First-principles data

According to diffusion Monte Carlo on cohesion (with LDA's fixed nodes), Sb₂Te₂O₁₁ (C2/c) has a DMC atomization energy per atom of 3.67 eV per atom.
At the r²SCAN+U level, Li2VIO7 (P-1) shows a bulk modulus B0 of 73 GPa.
According to r²SCAN+U, PbFe₂O₄ (Ama2) has a max. AM spin splitting of 0.15 eV, an average altermagnetic spin splitting of 0.025 eV and an energy by which the lowest altermagnetic ordering is favored over its best non-AM competitor of 82.8 meV per magnetic atom.
According to G₀W₀@r²SCAN, CsTaBr₂Cl₄ (C2/c) has a calculated minimum direct gap minus fundamental gap from G0W0, excluding exciton binding of 0.08 eV.
At the r2SCAN meta-GGA level, WCo₃B₂ (P6/mmm) shows a bulk modulus B0 of 325 GPa.
According to r2SCAN meta-GGA, Rb₂KAuO₂ (Pnnm) has a net magnetization of 0.00 μB/atom.
According to r2SCAN meta-GGA, manganese metavanadate (C2) has a density of 2.04 g/cc, an E_compound − E_competing phases of 76 meV atom⁻¹ and an atomisation energy per atom of 5.68 eV per atom.
At the r2SCAN meta-GGA level, K₄Pt₅Ge₃ (R3) (treated as non-magnetic) shows an average volume per atom of 25.8 Å³ per atom.